First-principles data

Compound	Symmetry	System	Functional	Remark	Result
Ga	Im-3m	-	WC	-	average DOS within approximately ±0.2 eV of the Fermi level 0.410 states/eV per atom
VSSe	-	sheet, -0.5% biaxial strain in its plane	PBEsol	-	average DOS within approximately ±0.2 eV of the Fermi level 0.683 states/eV per atom; spin polarization P close to the Fermi level -11.12 %; maximum spin magnetic moment on a single atom 0.272 μ_B; total energy per atom referenced to zero strain 0.538 meV per atom; avg. in-plane σ2D (tension > 0) -0.508 N/m
hexagonal In6CS	P-6m2	-	PBE	-	average DOS within approximately ±0.2 eV of the Fermi level 0.570 states/eV per atom
trigonal PbSi3Ge4	P3m1	-	rSCAN	-	average DOS within approximately ±0.2 eV of the Fermi level 0.078 states/eV per atom
hexagonal zirconium vanadium sulfide (ZrVS4)	P-6m2	-	r2SCAN	doubtful	average DOS within approximately ±0.2 eV of the Fermi level 0.170 states/eV per atom; spin polarization P close to the Fermi level 20.05 %
GeBiInSe4	I-4m2	at 2 GPa	r2SCAN	doubtful	average DOS within approximately ±0.2 eV of the Fermi level 0.094 states/eV per atom
cubic Ag3Zn intermetallic	Pm-3m	same cell size and shape as Hg3Zn	TPSS	-	average DOS within approximately ±0.2 eV of the Fermi level 0.353 states/eV per atom
tetragonal barium titanium lead oxide (Ba2TiPbO6)	P4/mmm	under 2.5 GPa	PBE	-	average DOS within approximately ±0.2 eV of the Fermi level 0.023 states/eV per atom
rhombohedral AgNiAsCl	R3m	(0001) biaxial strain, ε∥ = +1.6%, ε⊥ = 0	PBEsol	-	average DOS within approximately ±0.2 eV of the Fermi level 0.597 states/eV per atom; mean Fermi speed 3.355 10⁵ m/s; total energy per atom referenced to zero strain 4.074 meV per atom; mean biaxial stress (tension positive) 2.042 GPa
tetragonal Ni3Zn2Al intermetallic	P4/mmm	-	PBE	-	average DOS within approximately ±0.2 eV of the Fermi level 0.495 states/eV per atom
trigonal zirconium tungsten molybdenum nitride (ZrWMo2N4)	P-3m1	under biaxial strain of +2.4% in the (0001) plane	PBEsol	-	average DOS within approximately ±0.2 eV of the Fermi level 0.422 states/eV per atom
triclinic B4N2AsP	P1	uniaxially strained by +2% along [001]	WC	-	average DOS within approximately ±0.2 eV of the Fermi level 0.154 states/eV per atom
CoVN2Cl2	P-6m2	-	rev-vdW-DF2	-	average DOS within approximately ±0.2 eV of the Fermi level 0.953 states/eV per atom; spin polarization P close to the Fermi level -42.85 %; maximum spin magnetic moment on a single atom 2.353 μ_B
RhCu3	Cmmm	+1.5% biaxial strain in the (001) plane	LDA	-	average DOS within approximately ±0.2 eV of the Fermi level 0.731 states/eV per atom; mean Fermi speed 3.837 10⁵ m/s
rhombohedral magnesium zirconium hydride (MgZrH6)	R-3m	-	r2SCAN	doubtful: the k-mesh, or the interpolation on it, may be too coarse	average DOS within approximately ±0.2 eV of the Fermi level 0.029 states/eV per atom
tetragonal Au2Mg intermetallic	I4/mmm	-	LAK	-	average DOS within approximately ±0.2 eV of the Fermi level 0.298 states/eV per atom; mean Fermi speed 11.50 10⁵ m/s